Compound & Symmetry & Case & Theory & Remark & Result \\
\hline
tetragonal (P42/nmc) phase of Hf$_{0.5}$Zr$_{0.5}$O$_2$ doped with Ba on 3.12% of cation sites, with 1.56% of the O sites vacant for charge compensation & - & on a (111) polar-phase template at 0% epitaxial strain, in its own energetically favored orientation, one Zr$_{16}$Hf$_{15}$BaO$_{63}$ quasirandom configuration & r²SCAN+rVV10 & the tetragonal cell is distorted, and is tetragonal only on average & effective coordination number of Ba 8.4; mean bond length of Ba 2.625 Å; effective coordination number of Hf 6.6; mean bond length of Hf 2.131 Å; effective coordination number of Zr 6.9; mean bond length of Zr 2.162 Å \\
gaseous MnI2 & - & name: manganese diiodide & r²SCAN-D4//ωB97X-D3(BJ) & not checked against measurements & adiabatic ionization energy 9.31 eV; adiabatic electron affinity 1.49 eV \\
amorphous In-Zn oxide (In:Zn = 1:1) & - & O atom (neighbours Zn at 1.90 Å (which has 4 O), Zn at 2.04 Å (4 O), In at 2.11 Å (6 O), In at 2.21 Å (6 O)), defect-free, quenched sample 1, 1 eV broadening, energy scale calibrated to ZnO's measured peak & LAK with a full core hole on r²SCAN geometries & not checked against measurements; a learned potential made the glass & peak cross-section of the O K-edge absorption (1st of 2 peaks) 0.78 Mb; peak cross-section of the O K-edge absorption (2nd of 2 peaks) 0.91 Mb \\
Al-doped rutile TiO$_2$ with 2 Al replacing Ti and 1 O vacancy per 8 formula units & - & most stable configuration found, (100)-oriented film, +1% in-plane biaxial strain, P1 symmetry, axes of the ideal rutile cell & PBEsol & not checked against measurements; undoped rutile TiO2 comes out much too soft; includes local shifts around the defects & mean polar displacement of Ti along a 0.044 Å; mean polar displacement of Ti along b 0.047 Å; mean polar displacement of Ti along c 0.052 Å; ionic polarization from formal charges 14.6 μC/cm² \\
interstitial H near Si$_3$N$_4$ on polar Al$_{0.25}$Ga$_{0.75}$N faces & - & 1.4 Å into the amorphous Si3N4 from interface 1, the metal face, (0001), of Al0.25Ga0.75N against Si3N4, bonded to 1 N at charge +1, bonded to 1 Si at charge -1 & HSE06 & one site in one model; the H stays a proton, with its electrons on the stack's own atoms; this method missed its lab check & isotropic Ga-69 hyperfine coupling of the atom with the most spin (charge state 0) 3302.9 MHz \\
amorphous Ga$_2$O$_3$ & - & O atom (bonded to 3 Ga; to 4 Ga without the defect; 2.02 Å from the defect) at an O vacancy (charge +2; the missing O was bonded to 3 Ga; nearest metals Ga at 2.2 Å, Ga at 2.3 Å, Ga at 2.7 Å, Ga at 3.3 Å and Ga at 3.8 Å) & HSE06 on r²SCAN geometries & such values missed their lab check; a learned potential made the glass & quadrupole coupling C_Q of ¹⁷O 4.56 MHz \\
silicon dangling bond back-bonded to three nitrogen atoms near the interface of Si$_3$N$_4$ on polar GaN faces & - & 1.0 Å into the amorphous Si3N4 from interface 2, the N face, (000-1), of GaN against Si3N4, total charge 0, reaction: Si• + H2O → Si-OH + H & LC-ωPBE & one path at one site in one model; the released atom ends up bonded, not free; not checked against measurements & energy of the initial state relative to the neutral dangling bond alone and H2O in the gas 0.63 eV; energy of the transition state relative to the neutral dangling bond alone and H2O in the gas 1.27 eV \\
alpha-quartz SiO$_2$ & - & P substituting for O, lowest-energy configuration for each charge state & HSE06 & not checked against measurements & relaxation volume (charge 0) 23.9 Å³ \\
gas-phase ligand exchange between PtF$_6$ and AlH(CH$_3$)$_2$ to form PtHF$_5$ and Al(CH$_3$)$_2$F & - & - & PBE0-D3(BJ)//ωB97X-D3(BJ) & not checked against measurements; a species has a lower, rearranged form; strong spin-orbit coupling is left out & reaction enthalpy at 298 K -290.4 kJ/mol \\
gas-phase DEA reaction MoHCl$_4$ + e⁻ → MoHCl$_3$⁻ + Cl & - & - & r²SCAN-D4//ωB97X-D3(BJ) & not checked against measurements & thermochemical threshold energy at 0 K 0.23 eV \\
amorphous Al$_2$O$_3$ film with TiN(001) top and bottom electrodes and 5.2 × 10¹⁴ cm⁻² of extra oxygen & - & interstitial H (2.5 Å into the amorphous Al2O3 from the electrode's outer plane; nearest its centre are H at 0.0 Å, O at 1.0 Å and O at 1.5 Å) in a stack & PBEsol on r²SCAN geometries & atoms' shifts narrowly missed their lab check; one small model of the interface; the stack has a lower, rebuilt form & initial-state Ti 2p binding-energy shift caused by the defect (one atom 2.6 Å from the defect's centre) 0.41 eV; initial-state O 1s binding-energy shift caused by the defect (one atom 2.6 Å from the defect's centre) 0.03 eV; initial-state O 1s binding-energy shift caused by the defect (one atom 2.7 Å from the defect's centre) 0.18 eV; initial-state O 1s binding-energy shift caused by the defect (one atom 2.8 Å from the defect's centre) 0.38 eV; initial-state N 1s binding-energy shift caused by the defect (one atom 2.8 Å from the defect's centre) 0.12 eV; initial-state Al 2p binding-energy shift caused by the defect (one atom 2.9 Å from the defect's centre) 0.20 eV \\
c-Si & - & interstitial Li atom, lowest-energy configuration for each charge state & HSE06 & - & relaxation volume (charge +1, Fermi level at the valence band top) 6.2 Å³; relaxation volume (charge +1, Fermi level at the conduction band bottom) 3.3 Å³; slope of the formation energy with tensile biaxial strain in the (001) plane (charge +1, Fermi level at the valence band top) -47 meV/%; slope of the formation energy with tensile strain under uniaxial stress along [110] (charge +1, Fermi level at the valence band top) -22 meV/% \\
NH$_3$ adsorbed on a bare RuO$_2$(110) slab & - & coverage 0.85 × 10¹⁴ cm⁻², molecular state & RPBE & the slab's magnetism is unchecked & shortest bond from adsorbate N to surface Ru 2.19 Å \\
hexagonal La2O3 & P-3m1 & C on O's site, on the 1a site with 6 La + 6 O neighbours at a mean 2.94 Å & DD-RSH-CAM & r2SCAN misplaces the host's 4f levels; the host's gap may be too wide & transition level above valence band (+4/+2) 3.39 eV; transition level below conduction band (+4/+2) 2.90 eV; transition level above valence band (+2/0) 3.74 eV; transition level below conduction band (+2/0) 2.54 eV; transition level above valence band (0/-1) 3.78 eV; transition level below conduction band (0/-1) 2.51 eV \\
Ru(0001), with a full layer of H in fcc hollows & - & N atom (in C10H31N5Ta, which has no bond to the surface; bonded to H, 2 C and Ta) of reacted Ta(NMe2)5 (turned into C10H31N5Ta (with H from the slab, with no bond to the surface)), coverage 0.99 per nm² & r²SCAN on r²SCAN+rVV10 geometries & other products may be lower & Bader charge of N (ground state) -1.20 e \\
gaseous ScOCl⁻ & - & doublet, anion of: chlorooxoscandium & ωB97X-D3(BJ) & - & zero-point energy 0.089 eV \\